Computed values

An indium-for-silicon substitution in 3C-silicon carbide (F-43m, #216) (charge state -1, free-carrier scattering neglected) was studied in PBEsol (partly with r2SCAN force constants) + T-matrix and Boltzmann transport (remark: the same calculation in r2SCAN missed its lab check on dopants that give free carriers; the defect's scattering is probably a little low; may not be converged in the phonon mesh; from a small supercell, whose images affect the defect strongly), where its concentration of defects at which the phonon thermal conductivity at 300 K falls by 10% equals 1.5e+18 cm^-3 and its concentration of defects at which the phonon thermal conductivity at 300 K falls by 50% equals 5.3e+19 cm^-3.
An antimony-for-arsenic substitution in zincblende gallium arsenide (F-43m, #216) (charge state q = 0) was studied in PBEsol (partly with r2SCAN force constants) + T-matrix and Boltzmann transport (remark: the same calculation in r2SCAN missed its lab check), where its concentration of defects at which the phonon thermal conductivity at 300 K falls by 10% equals 3.9e+19 cm^-3 and its concentration of defects at which the phonon thermal conductivity at 300 K falls by 50% equals 8.7e+20 cm^-3.
Interstitial Li in ZnInGaO4 (R3m) (ordered model, charge +1, no free-carrier scattering, averaged over directions) was studied in HSE06 (partly with r2SCAN force constants) + T-matrix and Boltzmann transport (remark: the same calculation in r2SCAN missed its lab check on dopants that give free carriers; the defect's scattering is probably a little low; the real, disordered material conducts heat much less well), where its concentration of defects at which the phonon thermal conductivity at 300 K falls by 10% equals 7.6e+19 cm^-3.
Within PBEsol (partly with r2SCAN force constants) + T-matrix and Boltzmann transport, the boron interstitial in w-aluminum nitride (+3 charge state, excluding phonon scattering by free carriers, isotropic average) (remark: the same calculation in r2SCAN missed its lab check on dopants that give free carriers; the defect's scattering is probably a little low; from a small supercell, whose images affect the defect strongly) is found to have a concentration of defects at which the phonon thermal conductivity at 300 K falls by 10% of 3.6e+18 cm^-3 and a concentration of defects at which the phonon thermal conductivity at 300 K falls by 50% of 4.9e+19 cm^-3.
Within r2SCAN + T-matrix and Boltzmann transport, an yttrium-for-aluminum substitution in zincblende aluminum phosphide (F-43m, #216) (charge state q = 0) (remark: this method missed its lab check) is found to have a concentration of defects at which the phonon thermal conductivity at 300 K falls by 10% of 2.1e+18 cm^-3 and a concentration of defects at which the phonon thermal conductivity at 300 K falls by 50% of 5.7e+19 cm^-3.
A sodium substitutional in C (carbon) (Fd-3m, #227) (charge state 0, 3 unpaired spins) was studied in PBEsol (partly with r2SCAN force constants) + T-matrix and Boltzmann transport (remark: the same calculation in r2SCAN missed its lab check; leaves out scattering by the defect's spin or reorientation; from a small supercell, whose images affect the defect strongly; rough, as a distortion around the defect is nearly unstable), where its concentration of defects at which the phonon thermal conductivity at 300 K falls by 10% equals 1.8e+18 cm^-3 and its concentration of defects at which the phonon thermal conductivity at 300 K falls by 50% equals 2.2e+19 cm^-3.
V_N in wurtzite gallium nitride (+3 charge state, excluding phonon scattering by free carriers, isotropic average) was studied in PBEsol (partly with r2SCAN force constants) + T-matrix and Boltzmann transport (remark: the same calculation in r2SCAN missed its lab check on dopants that give free carriers; the defect's scattering is probably a little low; a lower structure may have been missed; this charge state may not be the stable one), where its concentration of defects at which the phonon thermal conductivity at 300 K falls by 10% equals 4.1e+18 cm^-3 and its concentration of defects at which the phonon thermal conductivity at 300 K falls by 50% equals 5.8e+19 cm^-3.
Within HSE06 (partly with r2SCAN force constants) + T-matrix and Boltzmann transport, an antimony-for-aluminum substitution in α-aluminum oxide (+2 charge state, excluding phonon scattering by free carriers, isotropic average) (remark: the same calculation in r2SCAN missed its lab check on dopants that give free carriers; the defect's scattering is probably a little low) is found to have a concentration of defects at which the phonon thermal conductivity at 300 K falls by 10% of 2.4e+19 cm^-3 and a concentration of defects at which the phonon thermal conductivity at 300 K falls by 50% of 4.1e+20 cm^-3.
Within r2SCAN + T-matrix and Boltzmann transport, the iron interstitial in rocksalt magnesium oxide (defect charge +2, spin moment 4 μB, phonon-electron scattering not included) (remark: this method missed its lab check on dopants that give free carriers; the defect's scattering is probably a little low; leaves out scattering by the defect's spin or reorientation; rough, as an atom is too loosely held to be harmonic) is found to have a concentration of defects at which the phonon thermal conductivity at 300 K falls by 10% of 1.2e+19 cm^-3 and a concentration of defects at which the phonon thermal conductivity at 300 K falls by 50% of 1.4e+20 cm^-3.
Within HSE06 (partly with r2SCAN force constants) + T-matrix and Boltzmann transport, interstitial Fe in monoclinic HfO2 (P21/c) (charge +3, 3 unpaired electrons, no free-carrier scattering, averaged over directions) (remark: the same calculation in r2SCAN missed its lab check on dopants that give free carriers; the defect's scattering is probably a little low; leaves out scattering by the defect's spin or reorientation; the host's anharmonic force constants fit less well than usual) is found to have a concentration of defects at which the phonon thermal conductivity at 300 K falls by 10% of 3.6e+19 cm^-3 and a concentration of defects at which the phonon thermal conductivity at 300 K falls by 50% of 5.8e+20 cm^-3.
Within r2SCAN + T-matrix and Boltzmann transport, the fluorine interstitial in c-boron phosphide (charge state +1, free-carrier scattering neglected) (remark: this method missed its lab check on dopants that give free carriers; rough, as an atom is too loosely held to be harmonic; its structure depends on the supercell's size) is found to have a concentration of defects at which the phonon thermal conductivity at 300 K falls by 10% of 5.8e+18 cm^-3 and a concentration of defects at which the phonon thermal conductivity at 300 K falls by 50% of 1.1e+20 cm^-3.